DFT results

HSE06@PBE predicts that LaAgW2O8 (lanthanum silver tungsten oxide) (C2/m) has a theoretical band gap of 4.71 eV.
GGA-PBE predicts that Mg2TiSiO6 (R3) (+1% uniaxial strain along [0001]) has a theoretical band gap of 3.39 eV.